Computed values

near-interfacial V_O in an amorphous ZrO₂/Al₂O₃ bilayer, both layers amorphous, z = 0.0 Å into a-Al₂O₃ (z = 0 at interface 1), bonding neighbors: 2 Al, 1 Zr, EF = 0 at the a-ZrO₂ VBM, O₂ molecules as chemical potential reference; HISS (remark: one site in one model; not converged with the cell's size; an unsure charge correction; not checked against measurements); formation energy of the +1 charge state: 1.02 eV
the reaction Rh(EtCp)(chd)* → Rh(EtCp)* + chd* on Rh(211) precovered with 1.1 (EtCp) per nm², 1.78 nm² cell, chd: 1,3-cyclohexadiene; harmonic transition-state theory on RPBE//rev-vdW-DF2 (remark: an adsorbate's ring lies on the surface, and has nearly left its metal; DFT didn't follow the whole path; may be too fast, as any rise to the separated fragments isn't counted; the reactant is unbound in this method, so this means little); log10(k1/s⁻¹), forward step, T = 200 °C: 13.0; log10(k1/s⁻¹), forward step, T = 300 °C: 13.1; log10(k1/s⁻¹), forward step, T = 400 °C: 13.1
aqueous cleavage of the Sn-O bond of Sn(CH3)(OH)2-OSn(OH)2CH3 (a cluster model of a tin-oxo resist) by F⁻, 3 additional explicit waters, etchant concentration 1 mol/L, via initial coordination of the entering group to the metal; ωB97M-V/SMD//B3LYP-D4 (remark: this method missed its lab check; includes the metal's uptake of water; the metal may hold too few waters; forms with a further bridge, which can be much lower, were left out); ΔG(separated reactants → reactant complex) at 25 °C: -4.6 kJ/mol; Gibbs energy of the Sn–O cleavage transition state (TS2) at 25 °C measured from the reactants at infinite separation: -3.9 kJ/mol; product-complex free energy at 25 °C, referenced to the free reactants: -15.7 kJ/mol
α-cristobalite SiO2(101) with 4.9 single silanols per nm², band of the O-H stretch of OH bonded to B (one mode per cell) at the reacting site before the step B-O-H* + Hf(NMe2)4 → B-O-Hf(NMe2)3* + HNMe2 (earlier: BCl3 binds at O-H and loses Cl as HCl, then H2O replaces the grafted group's Cl with OH, releasing HCl (twice)), 1.6 nm² cell; rev-vdW-DF2 (remark: not checked against measurements); surface-normal component of the infrared intensity per cell: 42 km/mol
ZnO (P63mc) at a doping level of 1.2×10²¹ cm⁻³ (2.78% substitution of Zn by V), periodic charge-neutral doping, pristine r2SCAN lattice constants, SOC not included; HSE06 on r2SCAN geometries (remark: this method missed its lab check); rigid-band optical mass m*_opt along c of the undoped crystal at matched electron density: 0.435 m_0; conductivity effective mass perpendicular to c (pristine host, rigid-band model, same electron density): 0.453 m_0
near-interface C interstitial in nitrided SiO₂/4H-SiC on the polar faces, 5.4 Å into the 4H-SiC from interface 2, the C face, (000-1), of 4H-SiC against nitrided SiO2, bonded to 1 C + 2 Si at charge +2, bonded to 4 Si at charge -2; HSE (remark: one site in one model; the defect moves or rebonds away from this site; its depth differs with its charge; this method missed its lab check; includes rebonding); vertical (-1 → -2) level relative to the valence band maximum of 4H-SiC: 3.65 eV; relaxation energy after the vertical transition from charge -1 to -2: 0.68 eV; vertical (-2 → -1) level relative to the valence band maximum of 4H-SiC: 2.30 eV; relaxation energy after the vertical transition from charge -2 to -1: 0.67 eV; total mass-weighted displacement, -1/-2: 9.4 amu^½ Å
hydroxylated anatase TiO₂(001) slab with 4.7 terminally bound OH per nm² of surface, C atom (bonded to 3 H and Si; one of 2 alike) of intact adsorbed SiMe2(NMe2)2, surface concentration Γ = 0.78 nm⁻²; PBEsol ΔSCF on r2SCAN+rVV10 geometries (remark: not checked against measurements; the real surface's full reconstruction is left out; at best metastable, as a reacted form is lower); carbon 1s core-level shift (CLS) vs. the C atom with 3 H and one Si as nearest neighbours in the free SiMe2(NMe2)2 molecule: -0.43 eV
AlCl₃ on the Al/Ni-terminated (110) surface of NiAl at an initial CO coverage of 8.5 nm⁻², slab cell with a surface area of 0.94 nm²; rev-vdW-DF2 (remark: a rough estimate, and no saddle; the path's top lies elsewhere); E_pen through the adlayer (relative to the gas phase): 0.52 eV
reaction N2H4* → 2 NH2* on Ru(10-15) precovered with 1.2 dmpd per nm², 1.69 nm² cell, dmpd: 2,4-dimethylpentadienyl; optB88-vdW//rev-vdW-DF2 (remark: the same calculation in rev-vdW-DF2 missed its lab check on clean surfaces' barriers; the clean surface's cell may differ in width); coverage-induced shift of the transition-state energy from its clean-surface value, both relative to the gas phase: 0.39 eV
(2×1)-reconstructed Ge(100) with one Cl on every dimer atom after Cl→F exchange of 3.1 per nm², reaction Cl(surface) + HF(g) → F(surface) + HCl(g), 1.28 nm² slab cell; HSE06//r2SCAN+rVV10 (remark: r2SCAN+rVV10 missed its lab check on metals); mean energy change of the reaction on going from zero to this coverage: 0.33 eV; average reaction energy from 1.6 per nm² to this coverage: 0.33 eV
aqueous cleavage of the Si-H bond of Si(SiH3)3-H (a cluster model of silicon) by water (helped by F⁻), with 3 extra explicit water molecules and 1 M etchant, via an associative route; ωB97M-V/SMD//B3LYP-D4 (remark: this method missed its lab check; a lower path may exist); vibrational zero-point term in the activation Gibbs energy at T = 25 °C: -1.4 kJ/mol; thermal enthalpy contribution to the Gibbs free energy of activation at 25 °C: 0.3 kJ/mol
wurtzite aluminum nitride (space group P6₃mc, No. 186), complex formed by a C-for-N substitution and a Zn-for-Al substitution, charge -1, spin 1/2, about C3v symmetry, nucleus: Zn with 3 N at 2.00 Å and 1 C at 2.12 Å, part of the defect, 2.12 Å from the atom with the most spin; DD-PBE0 on HSE06 geometries (remark: the isotropic part lacks core polarization); isotropic hyperfine coupling constant of ⁶⁷Zn: 9.46 MHz; ⁶⁷Zn dipolar hyperfine coupling T (A∥ = a_iso + 2T): 14.3 MHz